Simulation summary

* ZrAg5 (space group P4/mmm): PBEsol calculated band gap 0.00 eV